Calculated properties

rhombohedral C<sub>3</sub>H<sub>12</sub>InN (No. 160) by r2SCAN+D3(BJ) (remark: doubtful: it relaxed to a cell whose proportions differ from the given one's by over 8%) -> theoretical smallest direct gap 5.564 eV
orthorhombic Lu<sub>2</sub>S<sub>3</sub> (No. 62) by r2SCAN+D3(BJ) (remark: doubtful) -> extinction coefficient at 589 nm 0.192